Simulation summary

| Compound | Space group | System | Functional | Remark | Result |
|---|---|---|---|---|---|
| α-Al2O3 | R-3c | Sc on Al's site, in its lowest form at each charge | HSE06 | not checked against measurements | ΔV_rel (q = +1, E_F = E_V) 9.5 Å^3; defect relaxation volume in charge state +1 at E_F = E_CBM 17.7 Å^3 |
| bare Pt(111) | - | ordered monolayer of the phosphonic acid C10H6F17O3P (R-PO(OH)2 → RPO3H* + ½ H2, R = 1H,1H,2H,2H-perfluorodecyl), 3.75 molecules per nm², 1 per cell | BEEF-vdW on rev-vdW-DF2 geometries | not checked against measurements | average reaction energy per adsorbate (uncoated surface and gas as reference, negative = favourable) -1.04 eV; work function of the surface without the monolayer 5.92 eV |
| α-cristobalite SiO2(101) with 4.9 single silanols per nm² | - | band of the O-H stretch of weakly hydrogen-bonded OH bonded to Si (the higher in wavenumber of 2 such; one mode per cell) at the reacting site before the step Hf-O-H* + AlMe3 → Hf-O-AlMe2* + CH4 (earlier: HfCl4 binds at O-H and loses Cl as HCl, then H2O replaces the grafted group's Cl with OH, releasing HCl (three times)), 1.6 nm² cell | PBEsol | not checked against measurements | infrared intensity per cell for polarization perpendicular to the surface 2.0 km/mol |
| gaseous GaMe(Me-amd) | - | name: (N,N'-dimethylacetamidinato)(methyl)gallium | binary-encounter-Bethe (BEB) theory on G0W0 levels//ωB97X-D3(BJ) | not checked against measurements | ⟨σ_ion v⟩ for Maxwellian electrons at kT_e = 2 eV 1.4e-15 m³/s; ⟨σ_ion v⟩ for Maxwellian electrons at kT_e = 3 eV 7.3e-15 m³/s; ⟨σ_ion v⟩ for Maxwellian electrons at kT_e = 5 eV 3.7e-14 m³/s; ⟨σ_ion v⟩ for Maxwellian electrons at kT_e = 10 eV 1.7e-13 m³/s |
| a single Mn adatom on bare NiSi(010), in the setting Pnma, whose b is the shortest axis | - | - | RPBE | the same calculation in r2SCAN+rVV10 missed its lab check on barriers; the thin slab distorts; the surface is metastable, as it has a lower form | lowest hopping diffusion barrier 0.793 eV |
| a-In–Ga–Zn–O with cation ratio In:Ga:Zn = 2:1:3 | - | Zn atom (neighbours O at 1.88, 1.92, 2.10 and 2.11 Å; nearest metal Zn at 2.76 Å; 2.46 Å from the defect) at interstitial H (charge +1; as a hydroxyl; nearest metals Zn at 2.4 Å, Zn at 2.5 Å, Zn at 2.6 Å, Ga at 2.9 Å and Zn at 3.2 Å) | HSE06 ΔSCF on r2SCAN geometries | not checked against measurements; a learned potential made the glass; includes a lasting rearrangement of the glass; without the cell's charged background, about 0.2 eV higher per unit of positive charge | core-electron binding energy shift ΔCEBE of Zn 2p from the Zn mean in the defect-free film -0.02 eV |
| interstitial-type C defect near the boundary of a SiO2 layer on Si3N4 | - | 1.3 Å into the amorphous SiO2 from interface 2, bonded to 1 N + 1 O + 1 Si at charge +2, bonded to 1 O + 2 Si at charge -2 | r²SCAN | one site in one model; the same calculation in HSE06 missed its lab check | trap energy E_T − E_V for the -1/-2 transition, with respect to the a-Si3N4 valence band 3.13 eV |
| amorphous In-Zn oxide (In:Zn = 1:2) | - | O atom (bonded to 1 In and 3 Zn; 2.83 Å from the defect) at interstitial H (charge -1; as a hydroxyl; nearest metals Zn at 2.2 Å, Zn at 2.2 Å, Zn at 2.6 Å, In at 2.7 Å and In at 2.9 Å) | HSE06 on r2SCAN geometries | such values missed their lab check; a learned potential made the glass; it may ionize in a larger cell; metals trap two of the electrons, and in HSE06 such forms are almost never as stable as charge +1 | ¹⁷O NMR quadrupolar coupling parameter C_Q -0.98 MHz |
| praseodymium-doped ZrO2 in the polar Pca2_1 phase, Pr on 12.5% of cation sites with compensating V_O on 3.12% of O sites | - | unstressed, disorder represented by a single Zr28Pr4O62 quasirandom cell | r2SCAN+rVV10 | the polar phase is strongly distorted | Bader charge of Pr (average) 2.22 e; Bader charge of Zr (average) 2.68 e; Bader charge of O (average) -1.35 e |
| amorphous In-Ga mixed oxide with a molar In-to-Ga ratio of 1:1 | - | O atom (bonded to 1 In and 2 Ga; 3.45 Å from the defect) at an O vacancy holding two H (charge 0; as two H on metals; the missing O was bonded to 2 In and 2 Ga; nearest metals Ga at 2.2 Å, Ga at 2.2 Å, In at 2.3 Å, In at 2.8 Å and In at 3.4 Å) | LAK on r2SCAN geometries | such values missed their lab check; a learned potential made the glass | ¹⁷O NMR quadrupolar coupling parameter C_Q 5.09 MHz |
| a-In–Ga–Zn–O with cation ratio In:Ga:Zn = 4:1:1 | - | O atom (of those within 4 Å) whose 1s level changes most at interstitial H (charge -1) | r2SCAN ΔSCF | not checked against measurements; a learned potential made the glass; some sites aren't minima in HSE06; some sites include a lasting rearrangement of the glass; most sites probably have a lower form | 1-sigma scatter of the oxygen 1s core-electron binding energy shift (ΔCEBE) across 28 sites 0.41 eV |
| amorphous In-Ga-Zn oxide (In:Ga:Zn = 10:1:1) | - | Ga atom (bonded to 4 O; 2.41 Å from the defect) at interstitial H (charge -1; as a hydroxyl; nearest metals Ga at 2.4 Å, In at 2.6 Å, In at 2.7 Å, In at 2.7 Å and In at 3.2 Å) | r²SCAN | not checked against measurements; a learned potential made the glass; metals trap two of the electrons, and in HSE06 such forms are almost never as stable as charge +1; includes a lasting rearrangement of the glass; without the cell's charged background, about 0.2 eV higher per unit of positive charge; with the core hole its sign may differ | Ga 1s binding energy shift in the initial-state approximation, relative to the Ga mean in the pristine film 0.35 eV; ΔE_B(Ga 1s, initial state) with respect to the same site in the defect-free cell 0.31 eV |
| bilayer of α-In2Se3-type In2Te3 (fourfold side up) on α-In2Se3-type In2Te3 (fourfold side down) in AbBcA AcBbA stacking | - | stacking notation starts at the bottom, capitals mark anions | rev-vdW-DF2 | not checked against measurements; a layer's own planes slip at some shifts, so it may keep its form only by symmetry; a layer's own planes begin to slip between the stable stackings; sensitive to the choice of valence shells | ΔE vs. AbBcA BaCcB stacking 147.41 meV per unit cell |
| the third transition state in the aqueous cleavage of the Si-Si bond of Si(SiH3)(SnH3)(OH)-SiH3 (a cluster model of SiGeSn) by HF2⁻ | - | 3 further explicit waters, etchant at 1 mol/L, associative path; at this point: H transfer | ωB97M-V/SMD//B3LYP-D4 | - | IAO-derived charge of the silicon center 1.04 e; leaving Si atom charge (IAO) -0.15 e |
| HfO2 | Pca21 | complex of a Ti atom occupying a Hf lattice site and an Y atom occupying a Hf lattice site, charge 0, spin 1/2, about C1 symmetry, nucleus: Ti with 7 O at 1.88 to 2.29 Å, part of the defect, 2.15 Å from the atom with the most spin | PBEsol on HSE06 geometries | transition-metal guests' couplings missed their lab check; a lower, rearranged state exists; much of the isotropic part may be the PAW potential's error; the electron may be partly the host's own; the orbital term is left out, and may be large | ⁴⁷Ti isotropic hyperfine coupling constant 2.77 MHz |
| bare (110)-oriented tungsten surface | - | ordered monolayer of the thiol C7H8S (R-SH → RS* + ½ H2, R = benzyl) | optB88-vdW on rev-vdW-DF2 geometries | not checked against measurements; a small difference, which magnifies errors | differential reaction energy per molecule from 3.54 to 4.04 molecules/nm² (negative = favorable) -1.7 eV; differential reaction energy per molecule from 4.04 to 4.72 molecules/nm² (negative = favorable) -3.4 eV |
| layered hexagonal (held flat) GaN with Li on 4.17% of the cation sites and Si on 8.33% of the cation sites | - | stress-free, one quasi-random Ga42Si4Li2N48 cell | LDA | not checked against measurements | relative energy (wurtzite phase = 0) 456.1 meV per formula unit |
| reaction Ni(EtCp)2(g) + 2 SiH3N(CH3)2(g) → NiSi2(s) + 2 cyclo[C(CHCH3)CHCHCHCH](g) + 2 HN(CH3)2(g) + 3 H2(g) | - | - | optB88-vdW//rev-vdW-DF2 | this method missed its lab check, putting depositions too far uphill | ΔE_el for the reaction 0.86 eV; reaction free energy ΔG(T = 200 °C, p_i = 1 bar for each gas) -1.78 eV; reaction free energy ΔG(T = 300 °C, p_i = 1 bar for each gas) -2.28 eV; reaction free energy ΔG(T = 400 °C, p_i = 1 bar for each gas) -2.78 eV |
| AlN(0001) with a 3:4 F:top-layer Al ratio, after substitution of 1.0 N nm⁻² by 3 F apiece | - | removal of one surface atom as AlF3(g), cell area 1.00 nm² | HSE06//r2SCAN+rVV10 | not checked against measurements; a rebuilt layer, which a real surface needn't reach; an upper bound; the polar slab has an unscreened field | energy required for removal at the least strongly held site found, any ligands being taken from the surface 4.40 eV |
| a Si dangling bond (backed by two Si and one O) with Sb in place of the Si near the interface of HfO2 on Si(001) | - | 0.6 Å into the Si from interface 2, the lower (001) face of Si against HfO2 | HISS | one site in one model; shallow levels aren't counted | stable charge state throughout the Si band gap 0.00 e |
| amorphous Nb2O5 network | - | one N2 molecule, at one cell's bottleneck, in a ring of 5 Nb and 5 O atoms, centred 1.98 Å from the nearest atom of the undisturbed glass, closest contact N to O 2.29 Å | r2SCAN+rVV10 | a learned potential made the glass; bonds of the glass change | site-to-site jump distance across the barrier 4.5 Å; max net atomic shift over the hop (glass atoms only) 1.3 Å; saddle-point energy of that single hop relative to its higher-energy endpoint (lower-precision settings) 0.76 eV; saddle-point energy of that single hop relative to its lower-energy endpoint (lower-precision settings) 1.60 eV |
| Si(CH3)(CHCH2) adsorbed on the Al/Cu-terminated (101) surface of θ-CuAl2 | - | - | rev-vdW-DF2 | this method missed its lab check; the surface itself rearranges | formation energy referenced to gas-phase CH4, SiH4 and H2 2.28 eV |
| (2×2)-O_hcp/Ru(0001) at θ_O = 0.25 | - | N atom (bonded to 2 H and C, and to Ru of the surface) of intact adsorbed (3-aminopropyl)triethoxysilane, at a coverage of 0.57/nm² | RPBE ΔSCF on r2SCAN+rVV10 geometries | its lab check passed, but had no case like this | N 1s binding energy (referenced to the Fermi level, calibrated to one measured line) 399.72 eV |
| an extra Ge atom in amorphous TiB2 | - | relaxed from the largest voids, mean over sites | PBEsol on r2SCAN geometries | the same calculation in r2SCAN missed its lab check; a learned potential made the glass; other atoms move most in some hops; the glass settled further at some sites; some hops end in hardly any well; some hops don't start from their lowest state; single hops understate the barrier to diffusion | minimum single-hop barrier 1.91 eV |